| Compound | System | Functional | Remark | Change in electron barrier height at the top interface relative to the stoichiometric interface [eV] |
|---|---|---|---|---|
| short-circuited Ru(0001)/Hf₀.₅Zr₀.₅O₂(111)/Ru(0001) capacitor with a polar Pca2_1 film | 6 cation planes thick, ordered alloy, hcp Ru strained to fit the film, abrupt single-domain model, polarization counted from cubic fluorite, with 1/2 O removed for each outermost cation at its top interface, polarized toward the top interface | PBEsol on r2SCAN+rVV10 geometries | not checked against measurements | -0.40 |